First-principles data

- free-standing (101) slab of polar orthorhombic (Pca21) HfO₂ with 16 cation layers, polar axis c, bare, faces named by its polarization as cut: r2SCAN on r2SCAN+rVV10 geometries (remark: not checked against measurements) parent-crystal ΔE vs. bulk monoclinic (P21/c) 61.7 meV per cation
- Hf₀.₅Zr₀.₅O₂:(Sc,W) in the polar Pca2₁ phase, on 6.25% and 3.12% of cation sites respectively, stress-free, one quasi-random Zr15Hf14Sc2WO64 cell: LDA (remark: not checked against measurements) lattice parameter a 5.192 Å, b-axis length 4.986 Å, cell parameter c 5.008 Å
- the aqueous conversion of [Cu(C3H3NS)(H2O)5]²⁺ (octahedral, doublet, ligand bound by 1 ring N) to [Cu(C3H3NS)(H2O)4]²⁺ (square pyramidal, doublet, ligand bound by 1 ring N), balanced by liquid water; ligand, in any protonation state: thiazole: ωB97M-V/SMD//B3LYP-D4 with no outer waters (remark: not checked against measurements) standard Gibbs energy change at 25 °C 2.0 kJ mol⁻¹
- clean Si(100)-p(2×2) with buckled dimers, reaction Ge2H6 → GeH3* + GeH3*, 1.18 nm² cell: r2SCAN+rVV10 Ge-Si distance at the transition state (a bond that the reaction forms, shorter of two) 2.64 Å, Ge-Si distance at the transition state (a bond that the reaction forms, longer of two) 2.92 Å, interatomic Ge–Ge distance at the TS for a bond that breaks 2.64 Å, lower bound on the saddle-point imaginary frequency 223 1/cm
- WO3 (space group P21/c), interstitial B: DD-RSH-CAM (remark: a lower state may be missing; a less sure level; not converged with the cell's size; this method missed its lab check) (2+/3+) defect level above the top of the valence band 2.64 eV, (2+/3+) defect level below the bottom of the conduction band 1.23 eV, (+/2+) defect level above the top of the valence band 3.44 eV, (+/2+) defect level below the bottom of the conduction band 0.43 eV
- gaseous Nb(NMe2)4⁻, anion of: tetrakis(dimethylamido)niobium: ωB97M-V//ωB97X-D3(BJ) (remark: a ground state's spin is unsure; the ion is at best metastable) ground-state multiplicity 1
- the reaction CH* + O* → OH* + C* on Pt(111): RPBE//rev-vdW-DF2 ΔE‡ from the separately adsorbed reactants 1.99 eV
- In-Ga-Zn oxide (amorphous, 4:1:1 metal atomic ratio), O atom (bonded to 4 In; to 3 In without the defect; 2.64 Å from the defect) at interstitial H (charge -1; as H on metal; nearest metals In at 1.9 Å, Zn at 2.0 Å, In at 2.0 Å, Ga at 3.2 Å and In at 3.5 Å): LAK on r2SCAN geometries (remark: such values missed their lab check; a learned potential made the glass; usually not the lowest form at this charge) ¹⁷O quadrupolar coupling constant C_Q 1.09 MHz
- Cu(111)-mediated dissociation Si(CH₃)(OC(CF₃)(CHC(CF₃)(O)))_ad → SiOC(CF₃)(CHC(CF₃)(O))_ad + CH₃_ad: harmonic transition-state theory on rev-vdW-DF2 (remark: this method missed its lab check on barriers) log10 of the forward rate coefficient in s⁻¹ at 200 °C -4.6, log10 of the forward rate coefficient in s⁻¹ at 300 °C -1.5, log10 of the forward rate coefficient in s⁻¹ at 400 °C 0.6, base-10 logarithm of the per-site reverse rate constant in s⁻¹ at 300 °C and unit coverages 9.2
- isolated system of one neutral carbon atom and one neutral iridium atom, lowest electronic state found, the interaction energy over the bare nuclei's repulsion: scalar-relativistic r2SCAN (remark: not checked against measurements) Coulomb screening function at an internuclear distance of 0.2 Å 0.219, Coulomb screening function at an internuclear distance of 0.25 Å 0.168, Coulomb screening function at an internuclear distance of 0.3 Å 0.132, Coulomb screening function at an internuclear distance of 0.35 Å 0.103, Coulomb screening function at an internuclear distance of 0.4 Å 0.0818, Coulomb screening function at an internuclear distance of 0.45 Å 0.0655
- w-Al₀.₇₅Sc₀.₂₅N(0001) capacitor (Cr(111) electrodes, shorted, V = 0), 8 cation planes thick, ordered alloy with zigzag chains of the rarer cation, bcc Cr strained to fit the film, abrupt single-domain model: RPBE on r2SCAN+rVV10 geometries (remark: not checked against measurements; the electrode is strained by up to 7.1%; an electrode reconstructed; sensitive to spin) out-of-plane electric field in the film (negative when opposite to the polarization) 0.3 MV/cm
- NaCl-type Al₀.₆₇Sc₀.₃₃N with B substituting 16.7% of the cations, stress-free, one quasi-random Al24Sc16B8N48 cell: LDA (remark: not checked against measurements) lattice parameter a 4.202 Å
- gaseous SnH2(OH), name: dihydrido(hydroxo)tin: ωB97X-D3(BJ) maximum Hirshfeld spin population on a single terminal H atom bonded to the central Sn 0.09, unpaired spin population on the hydroxyl ligand from Hirshfeld analysis 0.10
- CaTiO₃ in the perovskite structure with 4 La and 4 Al substituting for Ca and Ti, respectively, per 8 f.u., one quasi-random cell, stress-free, space group P1, pseudocubic axes a ≤ b ≤ c, single domain at 0 K and fixed strain: r2SCAN+rVV10 with PBEsol's Born charges and ε∞ (remark: this method missed its lab check; the perovskite cell's tilts and polarity may come from its cation order; r2SCAN+rVV10 overestimates undoped CaTiO3's permittivity) average static dielectric constant 44.2, static κ along the a axis 45.6, εb(0) 39.6, εc(0) 47.3
- bare W(110), inhibitor layer of FC6H4NH2 (bound by FC6H4NH2 → C6H5NF* + ½ H2), 1.48 nm² cell: r2SCAN+rVV10 (remark: this method missed its lab check on layers' densities and losses) stepwise reaction energy per added molecule for a coverage increase from 0 to 0.7 molecules/nm² -2.98 eV, stepwise reaction energy per added molecule for a coverage increase from 0.7 to 1.3 molecules/nm² -3.29 eV, stepwise reaction energy per added molecule for a coverage increase from 1.3 to 2 molecules/nm² -2.09 eV, stepwise reaction energy per added molecule for a coverage increase from 2 to 2.7 molecules/nm² -2.34 eV, stepwise reaction energy per added molecule for a coverage increase from 2.7 to 3.4 molecules/nm² -0.04 eV
- H₃O⁺-assisted cleavage of the Si–N bond by HF in water for the Si(NH₂)₃-NHSi(CH₃)₃ cluster model of SiCN, 3 further explicit waters, etchant at 1 mol/L, its parts already together, a second alternative to the lowest path found, associative path: ωB97M-V/SMD//B3LYP-D4 (remark: this method missed its lab check; ωB97M-V's Si-N barriers are far below those from measured etch rates) overall free-energy barrier ΔG‡ (25 °C, largest climb from the reactants or any earlier minimum) 49.7 kJ mol⁻¹
- electron-induced breakup of a free SiH₃(CF₃) molecule into structurally rearranged SiH₂(CF₃)⁺, a neutral hydrogen atom and 2 outgoing electrons: PBE0-D3(BJ)//ωB97X-D3(BJ) (remark: not checked against measurements) Eth (thermochemical, 0 K) 10.64 eV
- otherwise hydrogen-terminated Si(111) surface, reaction CH3* + H* → CH4(g) (recombinative desorption) at two neighbouring top atoms (Ge-CH3 and Ge-H), 1.15 nm² cell: rev-vdW-DF2//r2SCAN+rVV10 (remark: not checked against measurements; a state with two lone dangling bonds may have a lower, spin-polarized form) overall reaction energy, products separated 1.37 eV, ΔEr to the adsorbed product state, prior to desorption 1.02 eV, desorption energy E_des (gaseous product) 0.35 eV
- bare (0001) face of ruthenium, reaction [C7H5O]* + HfCp(NMe2)3 → NMe2* + [C7H5O]Hf(C5H5)(NMe2)2* (HfCp(NMe2)3 = (cyclopentadienyl)tris(dimethylamido)hafnium) at a full inhibitor layer of benzaldehyde (bound by benzaldehyde → C7H5O* + ½ H2; 2.5 per nm²), less one molecule per cell,, 1.57 nm² cell: r2SCAN+rVV10 (remark: not checked against measurements; an unconfirmed saddle) apparent activation energy relative to the separated reactants 0.05 eV, activation energy from the adsorbed state 1.24 eV
- the reaction AlFI* → AlF* + I* on Al-terminated Al3Ti(110): harmonic transition-state theory on RPBE//rev-vdW-DF2 log10 of the forward rate coefficient in s⁻¹ at 200 °C 10.8, log10 of the forward rate coefficient in s⁻¹ at 300 °C 11.2, log10 of the forward rate coefficient in s⁻¹ at 400 °C 11.5, base-10 logarithm of the per-site reverse rate constant in s⁻¹ at 300 °C and unit coverages 12.3
- amorphous SiO2 with 4.1 OH per nm², MoCl5 adsorbed on a full inhibitor layer of phenylphosphonic acid (bound by PhPO3H2 + OH* → PC6H6O3* + H2O; 3.4 per nm²), 1.45 nm² cell: transition-state theory on rev-vdW-DF2//r2SCAN+rVV10 (remark: not checked against measurements; one patch of a glass that a learned potential made; the slab has a lower form; with estimated vibrations) base-10 logarithm of the rate constant for desorption of the intact molecule in s⁻¹ at 250 °C 12.7
- amorphous InGaZnO4 of low density (5.53 g/cm³), Zn atom (bonded to 4 O at 1.91 to 2.03 Å) (the higher in coupling of 2 such), defect-free, quenched sample 1: r2SCAN with semicore states (remark: such values missed their lab check; a learned potential made the glass) nuclear quadrupole coupling constant C_Q of ⁶⁷Zn -14.3 MHz
- an isolated pair of neutral H and Ne atoms, lowest electronic state found, relative to the separate atoms: scalar-relativistic LDA (remark: not checked against measurements) energy relative to the separated atoms at R = 0.25 Å 168.4 eV, energy relative to the separated atoms at R = 0.3 Å 109.6 eV, energy relative to the separated atoms at R = 0.35 Å 73.24 eV, energy relative to the separated atoms at R = 0.4 Å 50.07 eV, energy relative to the separated atoms at R = 0.45 Å 34.96 eV, energy relative to the separated atoms at R = 0.5 Å 24.94 eV
- cubic InAs (space group F4̄3m, No. 216), Fe interstitial defect, in the growth that favours it most, with chemical potentials relative to the elements of 0 eV for Fe: r2SCAN+rVV10 with HSE06 band edges (remark: a lower state may be missing; not checked against measurements) formation energy at the VBM for charge state +3 1.49 eV, formation energy at the VBM for charge state +2 1.12 eV, formation energy at the VBM for charge state +1 1.53 eV, defect formation energy E^f for a mid-gap Fermi level 1.54 eV
- [WF₆(H₂O)] species in an aqueous medium, capped trigonal prismatic, singlet: ωB97M-V/SMD//B3LYP-D4 with 12 explicit outer waters (remark: a species often fell apart among outer waters) total intrinsic atomic orbital (IAO) charge on the outer waters 0.28 e
- IrH(CO)₂(ads) → Ir(CO)₂(ads) + H(ads) on the Ir(111) surface: r2SCAN+rVV10//rev-vdW-DF2 (remark: the same calculation in rev-vdW-DF2 missed its lab check) activation barrier relative to the adsorbed reactant 0.18 eV
- In-Ga-Zn oxide (amorphous, 3:1:1 metal atomic ratio), Ga atom (bonded to 5 O; 3.87 Å from the defect) at interstitial H (charge -1; as a hydroxyl; nearest metals In at 2.7 Å, In at 2.7 Å, In at 3.0 Å, In at 3.3 Å and In at 3.5 Å): LAK on r2SCAN geometries (remark: such values missed their lab check; a learned potential made the glass; it may ionize in a larger cell; metals trap two of the electrons, and in HSE06 such forms are almost never as stable as charge +1) C_Q(⁷¹Ga) 6.5 MHz
- H-containing amorphous SiBCN (8 at.% H, simulated as Si₂₈B₂₄N₅₄C₈H₁₀), one NH3 molecule, at one cell's lowest site, centred 1.95 Å from the nearest atom of the undisturbed glass, closest contact N to B 1.61 Å: PBE0-D3(BJ) on r2SCAN+rVV10 geometries (remark: not checked against measurements; the glass is a bond-switching model; for the intact gas, which may also react with the glass) solution energy (relative to the free gas, negative if bound) -1.21 eV
- fluorosilicate glass (SiOF) with 7% F (modelled as Si36F8O68), reaction Si-O + H2O → Si-OH + H-O of one molecule with one Si-O bond, at one 1.63 Å bond picked as typical, with the attacked Si bonded to 4 O, and the leaving O to 2 Si at an angle of 130° to the bond: r2SCAN+rVV10 (remark: the glass is a bond-switching model) ZPE correction to the energy of the unreacted molecule next to the bond (relative to the free gas and bare glass) 0.14 eV, ΔZPE‡ relative to the separated gas molecule and glass host 0.01 eV, ZPE correction to the reaction energy (from the gas-phase molecule and pristine glass) 0.12 eV
- isolated system of one neutral krypton atom and one neutral antimony atom, lowest electronic state found, relative to the separate atoms: scalar-relativistic LDA (remark: not checked against measurements) energy relative to the separated atoms at R = 0.3 Å 10797.3 eV, energy relative to the separated atoms at R = 0.35 Å 7370.0 eV, energy relative to the separated atoms at R = 0.4 Å 5157.1 eV, energy relative to the separated atoms at R = 0.45 Å 3641.1 eV, energy relative to the separated atoms at R = 0.5 Å 2655.4 eV, energy relative to the separated atoms at R = 0.6 Å 1524.8 eV
- Ba-doped polar orthorhombic ZrO₂ (Pca2₁) with Ba on 3.12% of cation sites and charge-compensating vacancies on 1.56% of O sites, (111) film at +2% biaxial strain, one quasi-random Zr31BaO63 cell, uniform polarization reversal with the polar and spacer layers swapping roles: HSE06 on r2SCAN+rVV10 geometries calculated energy band gap (at the transition state) 5.3 eV
- the reaction Hf(NH)Br* → HfNBr* + H* on Hf/N-terminated HfN(100): optB88-vdW//rev-vdW-DF2 (remark: the same calculation in rev-vdW-DF2 missed its lab check; the program warned about an electronic state; the barrier may be too low, as DFT didn't follow the whole path) activation barrier relative to the adsorbed reactant 1.14 eV